Calculated properties

r2SCAN+rVV10 run on dehydrated amorphous SiO₂ with strained, exposed Si sites and 1.4 free OH/nm², C atom (in C5H5Mg; bonded to H, 2 C and Mg; one of 5 alike) of reacted MgCp2 (split into C5H5Mg (on O) and C5H5 (on Si)), θ = 0.69 nm⁻² (remark: one small patch, and a learned potential made the glass; the surface is metastable, as it has a lower form; other products may be lower) finished: bonded C–H distance = 1.08 Å, interatomic distance between bonded C atoms = 1.42 Å, bonded C–Mg distance = 2.31 Å, height above the topmost non-hydrogen atom of the adsorbate-free surface = 2.8 Å